Calculated properties

Q: What does r2SCAN give for GaAs (F-43m) (in shear on (110) along [1-10], other stresses relaxed)?
A: The shear force per unit deformed area at 21% shear strain is 5.93 GPa, the shear force per unit deformed area at 24.5% shear strain is 6.54 GPa, the shear force per unit deformed area at 28% shear strain is 6.95 GPa, the shear force per unit deformed area at 31.5% shear strain is 7.22 GPa, the shear force per unit deformed area at 35% shear strain is 7.30 GPa and the shear force per unit deformed area at 38.5% shear strain is 7.44 GPa.

Task: estimate the ωB97M-V//ωB97X-D3(BJ) result for gaseous Sb(NMe2)2 (name: bis(dimethylamido)antimony).
Answer: energy change on structural relaxation of the cation after vertical ionization -0.45 eV and negative-ion energy change on relaxing from the neutral's geometry -0.45 eV